Computed values

Crystal & Space group & System & Theory & Remark & Result & measured \\
\hline
Ge5CSi10 & P1 & - & PBEsol & - & formation energy 0.11 eV/atom & - \\
bcc vanadium & - & - & PBEsol & - & density 6.532 g/cm³; mean distance to the nearest neighbour 2.562 Å; lattice constant a 2.959 Å; mean distance from the V site to its 8 nearest neighbours 2.562 Å & density 5.96 g/cm³ (bcc, 293 K), a = 3.024 Å (298 K, X-ray diffraction) \\
KScZn2F8 & Cm & - & WC & - & mean electron effective mass 0.66 m_e & - \\
LuTeF & R-3m & - & PBEsol & - & volume 22.6 Å³/atom & - \\
alpha-tungsten diphosphide & - & - & MS2 & - & density of states within about 0.2 eV of the Fermi level 0.267 states/eV per atom & - \\
HfZrTiSe6 & - & two-dimensional (2D) nanosheet, biaxial in-plane strain ε = -1.2% & PBEsol & - & work function 5.34 eV & - \\
CuAg7O4 & R-3m & +2% biaxial strain in the (10-10) plane & CHGNet 0.3.0 (machine-learned potential) & - & energy relative to the unstrained cell 0.960 meV/atom; mean in-plane stress, positive in tension 0.424 GPa & - \\
NbSiC2 & P6_3mc & -1.6% [11-20] uniaxial strain & PBE & - & mean transverse strain 0.386 % & - \\
Na2MnN2 & P-3m1 & - & r2SCAN & - & net magnetic moment 0.49 μB/atom & - \\
sillimanite (Al2SiO5) & - & -1% [001] uniaxial strain & PBEsol & - & longest distance from Si to its first shell of neighbours 1.654 Å; mean transverse strain 0.257 % & - \\
SnZnTe2 & R3m & - & LDA & - & mean electron effective mass 0.30 m_e & - \\
TiSn3S4Se4 & Cm & +1.5% [100] uniaxial strain & HSE06 & - & computed smallest direct gap 0.823 eV & - \\
diamond cubic Si & Fd-3m & - & HSE06 & - & computed band gap 1.28 eV & band gap 1.1 eV (diamond structure, 0 K) \\
TaVSe5 & I4mm & external pressure of 4.5 GPa & TPSS & - & net magnetic moment 0.00 μB/atom & - \\
Pb3HfZr2O9 & P4/mmm & - & HSE06@PBE & - & computed band gap 3.41 eV & - \\
Pb5ZrMn4O15 & Pmm2 & - & PBE+U & - & computed gap between filled and empty bands at the mesh's k-points, which can be wider than the band gap (0 if under 0.1 eV) 0.00 eV & - \\
HgSiN2 & P3m1 & - & PBE & - & lattice constant a 3.134 Å; lattice constant c 5.958 Å; density 8.410 g/cm³; mean distance to the nearest neighbour 1.863 Å; shortest distance from N to its first shell of neighbours 1.639 Å; longest distance from N to its first shell of neighbours 1.922 Å & - \\
SrPbTi2O6 & I-42m & +3% [001] uniaxial strain & r2SCAN & - & volume 12.2 Å³/atom & - \\
ReO3-type tungsten(VI) oxide & - & +2% (001) biaxial strain & PBEsol & - & density 6.718 g/cm³; mean distance to the nearest neighbour 1.921 Å; shortest distance from O to its first shell of neighbours 1.899 Å; longest distance from O to its first shell of neighbours 1.942 Å; strain normal to the (001) plane -0.270 % & unstrained WO3 (P21/c): density 7.16 g/cm³ \\
stishovite (SiO2) & P42/mnm & - & PBEsol & - & lattice constant a 4.194 Å; lattice constant c 2.683 Å; density 4.228 g/cm³; mean distance to the nearest neighbour 1.768 Å; shortest distance from O to its first shell of neighbours 1.768 Å; longest distance from O to its first shell of neighbours 1.814 Å & a = 4.179, c = 2.665 Å (stishovite, 298 K, X-ray diffraction), density 4.287 g/cm³ (stishovite, X-ray density) \\
NaScMn2O4 & P4/nmm & - & PBE+U & - & volume 13.3 Å³/atom & - \\
Fe4InAlB4 & Cmmm & - & r2SCAN & not the ground state & lattice constant a 2.938 Å; lattice constant b 11.39 Å; lattice constant c 5.819 Å; density 6.965 g/cm³; mean distance to the nearest neighbour 2.021 Å & - \\
Zn6CN2Te & Pmn2_1 & - & PET-MAD-S 1.6 (machine-learned potential) & - & volume 18.3 Å³/atom & - \\
Na2CaZnF6 & P4/mmm & - & PBEsol & doubtful & hole mass (harmonic mean over directions) 1.971 m_e & - \\
Ga6TeSe2S3 & - & two-dimensional (2D) nanosheet & r2SCAN & - & lattice constant a 6.484 Å; mean distance to the nearest neighbour 2.422 Å; height between the outermost atoms 4.853 Å; shortest distance from Se to its first shell of neighbours 2.436 Å; longest distance from Se to its first shell of neighbours 2.436 Å & - \\
CoPdNiSi6 & P3m1 & - & r2SCAN & - & volume 13.7 Å³/atom & - \\
DyGdAl & Pnma & - & PBE+U & - & volume 26.9 Å³/atom & - \\
FeCoNi2 & R-3m & - & PET-OMat-S (machine-learned potential) & - & shear modulus (Hill average) 86.20 GPa; Young's modulus (Hill average) 221.5 GPa; elastic constant C11 310.0 GPa; elastic constant C12 124.4 GPa; elastic constant C13 77.57 GPa; elastic constant C33 364.4 GPa & - \\
Cu2MnInF7 & Imma & - & PBE+U & - & volume 14.5 Å³/atom & - \\
AgZn2GaO4 & P2/m & - & PBE & doubtful: it includes the strain energy of another functional's geometry & formation energy -1.13 eV/atom & - \\
CuAl & P-6m2 & -0.75% [0001] uniaxial strain & EAM (force field) & without LO-TO splitting & highest zone-center phonon frequency 306 cm-1 & - \\
In4GaAl2P7 & R3m & +1.5% uniaxial strain along [11-20] & SevenNet-0+D3(BJ) (machine-learned potential) & - & energy relative to the unstrained cell 1.218 meV/atom; uniaxial stress, positive in tension 1.135 GPa & - \\